Simulation summary

unsupported (001) nanosheet comprising 6 cationic layers of m-HfO$_{2}$ (P21/c), 2×1 cell, bare, 1 Zr_Hf per 53 Å² cell, dopants in the second cation layer; one-shot HSE06 on r²SCAN+rVV10 orbitals and geometries (remark: not checked against measurements; the k-mesh can miss a band edge); dopant-side surface ionization potential 8.15 eV; IP (far surface) 8.17 eV; electron affinity (EA) at the face closest to the dopants 2.77 eV; electron affinity of the far surface 2.79 eV; calculated band-gap energy (counting any surface states) 5.38 eV